First-principles data

[DFT-r2SCAN] Pd₈In₂P in Immm: mean net atomic charge of Pd from Bader analysis = -0.22 e, mean net atomic charge of In from Bader analysis = 0.81 e, mean net atomic charge of P from Bader analysis = 0.14 e
[DFT-r2SCAN] SrPtZn₂Ga in Imm2: optical dielectric constant (real part, 633 nm) = -9.8, imaginary part of the relative permittivity at 633 nm = 12
[DFT-r2SCAN] ZrPd₅Pt₆ in Immm: average Bader volume of Zr = 11.3 Å3, average Bader volume of Pd = 14.5 Å3, average Bader volume of Pt = 17.0 Å3
[DFT-r2SCAN] SrHf3As4 in P63/mmc: unscreened Drude plasma frequency ħω_p = 3.25 eV, smallest principal Drude plasma energy ħω_p = 2.47 eV, lowest plasmon energy = 17.61 eV, solar absorptivity of the opaque material = 54 %, T_lum (film thickness 10 nm) = 35 %, hyperbolic bandwidth = 0.21 eV
[DFT-r2SCAN] Sc₃Ga₂Ge₃ in I4cm: ωp = 3.20 eV, RMS Fermi velocity = 4.06 ×10⁵ m/s, electrical resistivity times electron MFP = 20.7 ×10⁻¹⁶ Ω m², min. plasma freq. = 2.81 eV, maximum plasma energy ħω_p = 3.86 eV, best-axis ρλ = 14.6 ×10⁻¹⁶ Ω m²
[DFT-r2SCAN] Co₂Ni₄Cu in R-3m: hyperbolic bandwidth = 0.00 eV, average interband contribution to Im(ε) in the 800–2500 nm range = 37
[DFT-r2SCAN] Ti₄TaGe₃ in I4/mcm (remark: metallic, and in good metals electrons carry most of the heat): ratio of bulk to shear moduli (K/G) = 2.02, longitudinal sound velocity vL = 5.75 km/s, transverse elastic wave velocity vt = 3.14 km/s, Debye-averaged speed of sound = 3.50 km/s, θ_Debye = 412 K, theoretical minimum κL = 1.0 W/(m·K)
[r2SCAN+rVV10 shifted to the HSE06 gap] MgS₂O₆·6H₂O in P-1: energy at which direct absorption first reaches 1 per micrometre = 7.38 eV, calculated onset–gap separation (E_onset − E_gap) = 0.08 eV, energy at which direct absorption first reaches 10 per micrometre = 7.42 eV, α_dir(589 nm) = 0.00 per μm, ideal solar cell efficiency η (thickness L = 0.5 μm, direct absorption) = 0.0 %